DFT results

1. La8Ge5As (I-4): DFT-r2SCAN formation energy from the elements -1.1 eV/atom
2. K3Tl2GaBr6 (C2/m): r2SCAN+rVV10 formation energy from the elements -1.4 eV/atom
3. Ac3Cu2CmO8 (P4mm): r2SCAN+U formation energy from the elements -2.8 eV/atom
4. GeSbTe3 (R3m): r2SCAN+rVV10 formation energy from the elements -0.1 eV/atom
5. MnPdAu2 (P4/mmm): DFT-r2SCAN formation energy from the elements -0.4 eV/atom
6. Ti3VGa2N2 (P3m1): DFT-r2SCAN formation energy from the elements -1.2 eV/atom
7. Pb5PoS4 (Immm): r2SCAN+rVV10 formation energy from the elements -0.6 eV/atom
8. RbMn3FeO8 (Cm): r2SCAN+U formation energy from the elements -1.9 eV/atom
9. YMg4Ir (Pmma): DFT-r2SCAN formation energy from the elements -0.3 eV/atom
10. Sc6GeP2S3 (C2/m): DFT-r2SCAN formation energy from the elements -1.8 eV/atom
11. YPd4Cu2Ga (R-3m): DFT-r2SCAN formation energy from the elements -0.5 eV/atom
12. Pb2MgTeO8 (Cmmm): DFT-r2SCAN formation energy from the elements -1.3 eV/atom
13. Mn3RhPt12 (P4/mmm): DFT-r2SCAN formation energy from the elements -0.4 eV/atom
14. TlSb3F18 (P-3): r2SCAN+rVV10 formation energy from the elements -2.4 eV/atom
15. LaZrGa (P4/nmm): DFT-r2SCAN formation energy from the elements -0.4 eV/atom
16. C4H8AgNO4S2 (P2_1/c): r2SCAN+rVV10 formation energy from the elements -0.3 eV/atom
17. La3Au2Zn4 (C2/m): DFT-r2SCAN formation energy from the elements -0.6 eV/atom
18. Cs3AcNp2O9 (P-3m1): DFT-r2SCAN formation energy from the elements -2.9 eV/atom
19. Ag2CuBrCl3 (R-3m): DFT-r2SCAN formation energy from the elements -0.6 eV/atom
20. K3CeTh2Se6 (C2/m): r2SCAN+rVV10 formation energy from the elements -1.9 eV/atom
21. Sc2ZrAs3 (Pnma): DFT-r2SCAN formation energy from the elements -1.5 eV/atom
22. LaZn3Al (I4mm): DFT-r2SCAN formation energy from the elements -0.4 eV/atom
23. Ba2TmCu4O8 (Cmmm): DFT-r2SCAN formation energy from the elements -1.9 eV/atom
24. Li4Co3Ti3Sn2O16 (Cm): r2SCAN+U formation energy from the elements -2.3 eV/atom